{"compound": "SnAlZn2Ba", "space_group": "#107", "method": "DFT (PBEsol)", "near-Fermi-level density of states (DOS, window half-width ≈ 0.4 eV) [states/eV per atom]": 0.332}
{"compound": "AlCuPt2", "space_group": "#123", "system": "Cd_Al, 1 in 8", "method": "DFT (r2SCAN)", "lattice parameter along the a axis [Å]": 3.983, "lattice constant c [Å]": 3.515, "average bond length at the dopant site (12 nearest neighbors) [Å]": 2.766, "per-atom volume change ΔV/V0 [%]": 1.389}